Computed values

## B2 C1 Co2 Y2 (space group C2/m, #12)
r2SCAN results
DOS at the Fermi level: 0.40 per eV per atom

## Br1 H1 Hf1 Se1 (space group R3m, #160)
r²SCAN+rVV10 results
E_hull: 0.0 meV/atom
atomisation energy per atom: 4.57 eV/atom
ρ_calc: 7.50 g/cm³
formation energy E_f calculated with spin–orbit coupling (SOC): -1.267 eV/atom

## RbKCuBr4 (space group P21/m)
r²SCAN+U+rVV10 results
magnetization M: 0.00 Bohr magnetons per atom

## Ga4 Ni2 Ru1 Sr1 (space group R3̄m, #166)
r2SCAN results
CIELAB lightness L*: 77
a* (CIELAB colour): 1
b* (CIELAB color): 9
CIELAB chroma C*: 9